Calculated properties

formula  symmetry  method  DOS effective mass m$_{d}$* of the conduction band [m_0]  conduction band effective density of states N$_{c}$ at 300 K [cm^-3]  energy difference from the first conduction band to the next with the same spin [eV]  energy of the opposite-spin conduction band minimum above the CBM [eV]  m$_{h}$ [m_0]  hole DOS effective mass [m_0]
Na6CrCl8  I4/mmm  r2SCAN+U  4.5  2.4e+20  2.54  2.01  9.3  4.5